Simulation summary

When a surface Mo atom (bonded to 10 Mo, and to Cl and Mo of the adsorbate; 0.1 Å above the adsorbate-free surface's top heavy atom; one of 2 alike) beside the adsorbed product of the step MoOCl4 → MoOCl3* + Cl* on clean Mo(110) surface (adsorbate coverage of 0.89 per nm²) is calculated with r2SCAN+rVV10 (remark: the product may have lower forms), the shortest Mo–Mo bond length is 2.62 Å, the longest Mo–Mo bond length is 3.27 Å, the Mo(surface)-Cl(adsorbate) bond distance is 2.58 Å and the Mo–Mo bond length to the adsorbate is 2.67 Å.